Computed values

- p(2×2)-O/Ir(111) (0.25 ML, fcc hollow), surface Ir atom (bonded to 9 Ir, and to F of the adsorbate; 1.2 Å below the adsorbate-free surface's top heavy atom; one of 2 alike) beside intact adsorbed TaF5, 0.98 nm⁻² coverage: r²SCAN on r²SCAN+rVV10 geometries (remark: a bond of the surface opens) initial-state Bader charge of Ir (no core hole) 0.21 e, Q_Bader of Ir (final state, incl. core-hole charge) 0.04 e, range of initial-state Ir 4f7/2 core-level shifts among like atoms (max − min) 0.23 eV